At the r2SCAN meta-GGA level, Tm5NiAl2 (I4/mcm) (remark: 4f moments left out; the magnetic order is undecided) shows a magnetization M of 0.12 μ_B/atom. According to r²SCAN+rVV10, AgMnO<sub>4</sub> (I-42m) has a density of 4.81 g/cc, an energy relative to competing phases of 135 meV/atom and a cohesive energy (E<sub>coh</sub>) of 3.98 eV/atom. In the lab, AgMnO4 (P21/c) shows a density of 4.49 g/cm³ (298 K). According to HSEsol, AlCdGaS<sub>4</sub> (P222) has a formation energy of -0.95 eV/atom. According to r²SCAN+rVV10, CuHgI<sub>4</sub>K (I-4) has a magnetization M of 0.00 μ_B/atom. According to DFT (PBE), Ca<sub>2</sub>HP (Fd-3m) has a density of 2.00 g/cc, an energy relative to competing phases of 164 meV/atom and a cohesive energy (E<sub>coh</sub>) of 3.19 eV/atom. At the r²SCAN+rVV10 level, FeS (P4<sub>2</sub>/mnm) shows a maximum magnetic moment on an individual atom of 3.06 μB, a saturation magnetisation μ_0M_s of 0.00 T, a modulus of the electron spin polarization P(E<sub>F</sub>) of 0.0 % and a ferromagnetic stabilization energy relative to the lowest competing magnetic order of -207 meV per magnetic atom. Experimentally, FeS (hexagonal) has an ordered moment of 4 μB (for Fe, neutron diffraction). According to r2SCAN meta-GGA, K<sub>2</sub>MoNb<sub>2</sub>O<sub>9</sub> (P-1) has a mean atomic volume of 13.1 Å³/atom. According to PBEsol, at 300 K with vibrations, RhRuVZn (P4/nmm) has a V(300 K) from PBEsol including phonons of 13.19 Å³/atom. At the r²SCAN+rVV10 level, Br<sub>6</sub>Mg<sub>2</sub>Zr (P-3m1) shows a density of 4.42 g/cc, an energy relative to competing phases of 79 meV/atom, a cohesive energy (E<sub>coh</sub>) of 3.61 eV/atom and a Fermi-level density of states of 0.14 per eV per atom. At the r2SCAN meta-GGA level, BRh<sub>4</sub>Ru<sub>2</sub>Ti<sub>2</sub> (Imm2) shows a formation energy of -0.61 eV/atom. At the r²SCAN+rVV10 level, HfOSe (P2<sub>1</sub>3) shows a formation energy of -2.66 eV/atom. According to r²SCAN+rVV10, Cl<sub>3</sub>ScY (C2/m) has a mean atomic volume of 23.5 Å³/atom.